Computed values

Formula; Space group; Theory; Free-carrier plasma energy without interband screening [eV]; Minimum principal-axis bare plasma energy ħω_p,min [eV]; Energy of the lowest plasmon mode [eV]; LSPR quality factor −ε′/ε″ (λ = 633 nm); Total solar absorptance of an opaque surface [%]; Visible transmittance T_vis at a film thickness of 10 nm [%]
Ga2MgSc2; P4/mbm; r²SCAN; 3.49; 3.06; 13.91; 0.33; 42; 34